Crystal	Symmetry	Theory	Calculated band gap [eV]
Hg3La6Sb8	C2	HSE06	0.00